Formula	Symmetry	Functional	Enthalpy of formation [eV per atom]
ordered Hf₀.₅Zr₀.₅GeO₄	Cm, no. 8	SevenNet-l3i5 (machine-learned potential)	-2.46